{"compound": "ZnMn3Ca4", "space_group": "Pmm2", "system": "4.5 GPa", "method": "r2SCAN", "magnetic moment per atom [μ_B/atom]": 1.4}
{"compound": "AgCu3", "space_group": "Pmmn", "method": "PBEsol", "ΔEf [eV per atom]": 0.1}
{"compound": "RhMoTi2", "space_group": "Fm-3m", "system": "in the Ti2MoCo lattice", "method": "OFR2", "near-Fermi-level density of states (DOS, window half-width ≈ 0.2 eV) [states/eV per atom]": 0.852, "mean Fermi speed [10⁵ m/s]": 3.685}
{"compound": "FeCuLuBaO5", "space_group": "P4mm", "system": "uniaxially strained by +1.5% along [110]", "method": "HSE06", "remark": "not the ground state", "theoretical band-gap energy [eV]": 0.0}
{"compound": "LuMg2SbO6", "space_group": "R3", "method": "LAK", "remark": "doubtful: the cell isn't fully relaxed", "hole effective mass (harmonic mean over directions) [m_0]": 2.766}
{"compound": "Ag3CuC4N4S4", "space_group": "P1", "method": "PBEsol", "density [g/cc]": 3.809, "mean nearest-neighbour (NN) spacing [angstrom]": 1.507, "unit-cell parameter a [angstrom]": 5.832, "lattice parameter b [angstrom]": 5.981, "c lattice constant [angstrom]": 7.818, "average distance from the Cu site to its first coordination shell [angstrom]": 1.853}
{"compound": "manganese mononitride", "space_group": "I4/mmm", "system": "(100) biaxial strain, ε = -2%", "method": "mBEEF", "magnetic moment per atom [μ_B/atom]": 0.0}
{"compound": "ScKSeTe", "space_group": "R3m", "method": "PET-MAD-S 1.6 (machine-learned potential)", "V/N [Å³ per atom]": 29}
{"compound": "Zr2BP", "space_group": "Cmcm", "method": "rev-vdW-DF2", "near-Fermi-level density of states (DOS, window half-width ≈ 0.2 eV) [states/eV per atom]": 0.361}
{"compound": "demicheleite-(Br) (bismuth sulfobromide)", "space_group": "Pnma", "system": "(010) biaxial strain, ε = +2.4%", "method": "rev-vdW-DF2", "remark": "doubtful", "hole effective mass (harmonic mean over directions) [m_0]": 1.109}
{"compound": "ordered In0.875Al0.125N", "space_group": "Cm", "system": "8 GPa", "method": "mBJ", "hole effective mass (harmonic mean over directions) [m_0]": 0.445}
{"compound": "Ru4Fe3Si", "space_group": "I4/mmm", "method": "PBEsol", "ΔEf [eV per atom]": -0.1}
{"compound": "ordered In0.75Al0.25Sb", "space_group": "Cm", "method": "PBEsol", "V/N [Å³ per atom]": 33}
{"compound": "KCsSF6", "space_group": "P312", "system": "in the CsKSeF6 lattice", "method": "HSE06", "mean nearest-neighbour (NN) spacing [angstrom]": 2.083, "mean S-site bond distance (CN = 6) [angstrom]": 1.849}
{"compound": "LaCoIr", "space_group": "Imma", "system": "at 10 GPa", "method": "MACE-MPA-0 (machine-learned potential)", "remark": "without LO-TO splitting", "top zone-centre optical mode [cm-1]": 221}
{"compound": "1T-HfS2", "space_group": "P-3m1", "system": "-2% uniaxial strain along [0001]", "method": "rev-vdW-DF2", "effective mass of electrons [m_0]": 0.57}